Simulation summary

HSE06 run on h-BN [P63/mmc, No. 194], defect pair of O at the N position and the B vacancy (O_N–V_B), at the measured lattice, charge -1, spin 1/2, about C2v symmetry, nucleus: N with 3 B at 1.43 to 1.47 Å, 2.47 Å from the atom with the most spin, mean of 2 alike finished: isotropic ¹⁴N hyperfine coupling a = 7.31 MHz, axial ¹⁴N hyperfine coupling b (A∥ = a + 2b) = 1.20 MHz, quadrupole coupling eQVzz/h of ¹⁴N = -0.06 MHz, net spin on the atom (in its Voronoi cell) = 0.018 electrons, net s spin on the atom (in its PAW sphere) = 0.003 electrons, net p spin on the atom (in its PAW sphere) = 0.014 electrons